Computed values

TlGaSe2 in I222 (+2% uniaxial strain along [010]) was studied in GGA-PBE, where its mean electron effective mass equals 0.23 m_e.